Within optB86b-vdW, a neutral vacant N site (site 4 of 6) in Al₅GaN₆ in No. 156 (supercell of 48 atoms) is found to have a theoretical gap between filled and empty levels of 0.000 eV.
Within DFT-HSE06, the CoIrO₆Sr(112̄0) surface in No. 149 (thickness t = 5.1 Å) is found to have a theoretical smallest direct gap of 1.888 eV.
the HgSTe₄Zn₄(100) surface in No. 44 (thickness t = 8.5 Å) was studied in DFT-HSE06, where its theoretical band gap equals 2.41 eV.
Within DFT-r2SCAN, a neutral vacant Ag site in AgCu₂SbTe₄ in No. 121 (supercell of 40 atoms) is found to have a mean outward shift of the defect site's first shell of neighbours of -0.158 Å and a largest shift of a host atom of 0.166 Å.
A neutral vacant Se site (next to 1 Hf and 2 Ta) in Hf₃S₂Se₆Ta in No. 10 (supercell of 36 atoms) was studied in r2SCAN+D3(BJ), where its mean outward shift of the defect site's first shell of neighbours equals 0.414 Å and its largest shift of a host atom equals 0.493 Å.
the BiLaO₃(101̄1) surface in No. 148 (thickness t = 10.2 Å) was studied in DFT-r2SCAN, where its surface energy equals 0.75 J/m².
Cu₂NiZn₃ in No. 164 was studied in HSE12s, where its density of states within about 0.4 eV of the Fermi level equals 0.250 states/eV per atom.
Bi replacing Se (next to 1 Mo and 2 W) in MoSe₈TiW₂ in No. 25 (site fraction 1/16) was studied in rVV10, where its substitution energy equals 2.12 eV.